Calculated properties

Ta2SiC [P63/mmc, #194] / HSE06 / lowest zone-centre optic mode frequency (negative when imaginary) 86.65 cm⁻¹
VIr [Cmcm, #63] / PBEsol / electronic density of states near the Fermi level (within about 0.2 eV) 0.605 states/eV per atom
In3GaP2Sb2 [C2/m, #12], same cell size and shape as In3GaAs2Sb2 / PBEsol (remark: without LO-TO splitting) / maximum zone-center phonon frequency (no LO-TO splitting) 201 cm⁻¹
K2SnCl2I4 [C2/m, #12] / r²SCAN+D3(BJ)-ATM / formation energy from the elements -1.4 eV per atom
MoCl6 [P-31m, #162] / LDA (VWN) / calculated band-gap energy 1.0 eV
La4Lu2O9 [P-3m1, #164] / PBEsol / calculated band-gap energy 3.8 eV
3R-MoS2 / SevenNet-0+D3(BJ) (machine-learned potential) / lowest zone-centre optic mode frequency (negative when imaginary) 232.7 cm⁻¹
Al5As2Sb3 [R-3m, #166], -3% (11-20) biaxial strain / r²SCAN / calculated band-gap energy 0.0 eV